Simulation summary

gas-phase dissociative ionization e⁻ + As(OH)(OiPr)2 → As(OiPr)2⁺ + OH + 2 e⁻ / r²SCAN-D4//ωB97X-D3(BJ) (remark: not checked against measurements) / reaction threshold energy from thermochemistry at 0 K 10.31 eV
pristine β-Ga2O3(010), surface Ga atom (bonded to 5 O; 1.7 Å below the adsorbate-free surface's top heavy atom) beside reacted AlCl3 (split into AlCl2 (on Ga and O) and Cl (on Ga)), surface coverage 0.73 nm⁻² / HSE06 ΔSCF on r²SCAN+rVV10 geometries (remark: its lab check passed, but had no case like this; the surface is metastable, as it has a lower form; its calibration, in a metal, may not carry over; other products may be lower) / Ga 2p3/2 BE (vs. E_vac of the adsorbate-free surface, one-point calibration to experiment) 1123.81 eV
m-HfO2, defect pair of a substitutional indium impurity at the hafnium site and a substitutional sulfur impurity at the oxygen site, most stable configuration of each charge state / r2SCAN (remark: its two charges lie on unlike sites or axes; not checked against measurements) / transition level ε(+3/+1) measured from the VBM 0.98 eV / pressure coefficient of ε(+3/+1) − E_V -13 meV/GPa / pressure coefficient of the depth of the (+3/+1) charge transition level below the conduction band edge 18 meV/GPa
SiH2I2* → SiH2I* + I* step on IrSi(011) with Si termination, axes b < a < c, and 5.1 F per nm² preadsorbed, 1.57 nm² of surface per periodic cell / RPBE//rev-vdW-DF2 (remark: any barrier to entering the layer is left out) / transition-state energy relative to the gas-phase reactant 1.37 eV